Simulation summary

compound, functional, shortest interatomic distance across the interface [angstrom], interface dipole [eV]
Ta₂Ni (110) [I4/mcm] deposited on GaSb (110) [F-43m], r²SCAN+rVV10, 2.58, -0.506
P63/mmc C(0001) on I-42m Cu2ZnGeSe4(101), r²SCAN+rVV10, 3.27, -0.446
ScB₂ (11-20) [P6/mmm] deposited on Ba₄As₂O (001) [I4/mmm], r²SCAN+rVV10, 2.19, 1.80
LaSe (100) [Fm-3m] deposited on PdS₂ (001) [Pbca], r²SCAN+rVV10, 2.73, -2.47